{"formula": "Sb2Se2Te", "sg": "R-3m, no. 166", "xc": "Boltzmann equation in r2SCAN+rVV10", "mean width of the phonons, as a share of their frequency, at 300 K by the Boltzmann equation in r2SCAN [%]": 24.85}
{"formula": "CoGaMn", "sg": "I4mm, no. 107", "xc": "r2SCAN, for the best-conducting or the mean polarisation", "remark": "above a zero of ε1 at 1.22 eV that is too damped to count", "energy of the lowest plasmon for the best-conducting or the mean polarisation [eV]": 16.53}